Computed values

Task: estimate the r²SCAN+D4 result for Sb2TeSe (P3m1) (remark: doubtful: the gap is so narrow that the bands may be crossed or inverted).
Answer: theoretical minimum direct band gap 0.205 eV